Simulation summary

## Sn2Ge3Si7 (Cm), As substituting for Ge (next to 2 Ge and 2 Si), 1 in 9
PBEsol results
remark: doubtful
substitutional energy: 0.41 eV

## FePtCu₂ (P4mm, tetragonal), (110)-oriented surface, thickness t = 5.7 Å
HSE06 results
net spin moment: 0.93 Bohr magnetons per atom

## Nb2WSi4Ge2 (C2)
r2SCAN results
average distance d_avg from Si to the 14 nearest atoms: 2.859 Å
average distance d_avg from Ge to the 14 nearest atoms: 2.867 Å

## Cd₂HgS₂Se (Imm2, orthorhombic), (010)-oriented surface, thickness t = 4.2 Å
rev-vdW-DF2 results
remark: doubtful: it includes the strain energy of another functional's geometry
E_surf: 0.35 J/m2